Task: estimate the r2SCAN+D3(BJ) result for a neutral Ti vacancy (V$_\text{Ti}$) in NbTi$_2$C$_3$ [P$\bar{3}$m1] (cell size N$_{atoms}$ = 24).
Answer: near-Fermi-level density of states (DOS, window half-width ≈ 0.4 eV) 0.280 states/eV per atom

Q: What does DFT (LDA) give for Sc$_2$Co$_3$In [P6$_3$/mmc]?
A: The near-Fermi-level density of states (DOS, window half-width ≈ 0.4 eV) is 1.188 states/eV per atom, the degree of spin polarisation around E$_F$ is -23.21 % and the largest on-site spin moment is 0.406 μ_B.

Task: estimate the DFT (LDA) result for Pt-site Au (Au$_\text{Pt}$) (site 1 of 2) in D024 TiPt$_3$ (with 8.33% gold).
Answer: near-Fermi-level density of states (DOS, window half-width ≈ 0.4 eV) 0.654 states/eV per atom

Q: What does PBEsol+U give for PtNiPb2O6 [R3] (remark: not the ground state)?
A: The near-Fermi-level density of states (DOS, window half-width ≈ 0.4 eV) is 0.274 states/eV per atom, the degree of spin polarisation around E$_F$ is -8.74 % and the largest on-site spin moment is 1.736 μ_B.

Task: estimate the AM05 result for As-site Al (Al$_\text{As}$) in Ti$_2$CAs [P6$_3$/mmc] (with 25% aluminum).
Answer: near-Fermi-level density of states (DOS, window half-width ≈ 0.4 eV) 0.501 states/eV per atom

Q: What does hybrid DFT (HSE06) give for Nb3Mo3PtAl [R3]?
A: The near-Fermi-level density of states (DOS, window half-width ≈ 0.4 eV) is 0.754 states/eV per atom.

Task: estimate the rMS-RPBEl result for Zr-site Hf (Hf$_\text{Zr}$) (next to 6 N) in ordered Zr$_{1.5}$Ti$_{1.5}$CN$_2$ [Pmm2] (with 16.7% hafnium).
Answer: near-Fermi-level density of states (DOS, window half-width ≈ 0.4 eV) 0.327 states/eV per atom

Q: What does HSEsol give for Ni substituting for Pt (site 1 of 3) in La2Pt4Al3Si [P-4m2] (1 in 16)?
A: The near-Fermi-level density of states (DOS, window half-width ≈ 0.4 eV) is 0.481 states/eV per atom.

Task: estimate the DFT-PBEsol result for Sc3Te4 [Pbam].
Answer: near-Fermi-level density of states (DOS, window half-width ≈ 0.4 eV) 0.402 states/eV per atom

Task: estimate the DFT-PBEsol result for Fe$_5$Si [Cmmm].
Answer: near-Fermi-level density of states (DOS, window half-width ≈ 0.4 eV) 0.921 states/eV per atom, degree of spin polarisation around E$_F$ 21.92 % and largest on-site spin moment 2.228 μ_B

Q: What does DFT (r2SCAN) give for HfCo$_4$Ga$_3$ [P4/mmm]?
A: The near-Fermi-level density of states (DOS, window half-width ≈ 0.4 eV) is 0.626 states/eV per atom.

Task: estimate the hybrid DFT (HSE06) result for W-site Ti (Ti$_\text{W}$) in Ta$_3$W [P4/mmm] (substitution level 1/8).
Answer: near-Fermi-level density of states (DOS, window half-width ≈ 0.4 eV) 0.910 states/eV per atom

Q: What does DFT (r2SCAN) give for neutral interstitial N (N$_\text{i}$) in Ta$_2$Al [I4$_1$/amd] (cell size N$_{atoms}$ = 24)?
A: The near-Fermi-level density of states (DOS, window half-width ≈ 0.4 eV) is 0.470 states/eV per atom.

Q: What does TM give for In-site Cd (Cd$_\text{In}$) in Ag$_5$In [R32] (substitution level 1/4)?
A: The near-Fermi-level density of states (DOS, window half-width ≈ 0.4 eV) is 0.262 states/eV per atom.

Q: What does DFT (r2SCAN) give for Sc-site Mo (Mo$_\text{Sc}$) in Sc$_2$SbTe [R$\bar{3}$m] (substitution level 1/14)?
A: The near-Fermi-level density of states (DOS, window half-width ≈ 0.4 eV) is 0.518 states/eV per atom.

Q: What does DFT (r2SCAN) give for HfZrTi$_4$N$_6$ [P3m1]?
A: The near-Fermi-level density of states (DOS, window half-width ≈ 0.4 eV) is 0.393 states/eV per atom.

Q: What does DFT (r2SCAN) give for a neutral Ge vacancy (V$_\text{Ge}$) (12-fold site) in LaGe$_3$ [R$\bar{3}$m] (cell size N$_{atoms}$ = 48)?
A: The near-Fermi-level density of states (DOS, window half-width ≈ 0.4 eV) is 0.420 states/eV per atom.

Task: estimate the DFT (r2SCAN) result for neutral antisite Pb on the Hg sublattice (Pb$_\text{Hg}$) in PbSn$_2$HgTe$_4$ [P2/m] (cell size N$_{atoms}$ = 32).
Answer: near-Fermi-level density of states (DOS, window half-width ≈ 0.4 eV) 0.275 states/eV per atom

Q: What does SG4 give for ZrSeTe [Cm]?
A: The near-Fermi-level density of states (DOS, window half-width ≈ 0.4 eV) is 0.262 states/eV per atom.

Q: What does BEEF-vdW give for a neutral H interstitial in Co8Ge [I4/mmm] (27-atom cell)?
A: The near-Fermi-level density of states (DOS, window half-width ≈ 0.4 eV) is 1.063 states/eV per atom, the degree of spin polarisation around E$_F$ is -61.00 %, the total magnetization of the cell is 34.94 μ_B and the largest on-site spin moment is 1.556 μ_B.

Q: What does OFR2 give for L12 TiCo$_3$?
A: The near-Fermi-level density of states (DOS, window half-width ≈ 0.4 eV) is 1.009 states/eV per atom, the degree of spin polarisation around E$_F$ is -67.22 % and the largest on-site spin moment is 1.130 μ_B.

Q: What does DFT-PBEsol give for Si-site Sb (Sb$_\text{Si}$) (site 5 of 5) in Nb$_3$Si$_5$C$_8$ [P3m1] (with 20% antimony)?
A: The near-Fermi-level density of states (DOS, window half-width ≈ 0.4 eV) is 0.275 states/eV per atom.

Q: What does r2SCAN+SOC give for a neutral In interstitial (In$_\text{i}$) in Sr$_9$In$_3$O$_2$ [P$\bar{3}$m1] (cell size N$_{atoms}$ = 28)?
A: The near-Fermi-level density of states (DOS, window half-width ≈ 0.4 eV) is 0.788 states/eV per atom.

Q: What does mBEEF give for neutral antisite Ta on the Al sublattice (Ta$_\text{Al}$) (next to 8 Al and 4 Ta) in TiTaRuAl$_5$ [P4/mmm] (cell size N$_{atoms}$ = 32)?
A: The near-Fermi-level density of states (DOS, window half-width ≈ 0.4 eV) is 0.613 states/eV per atom.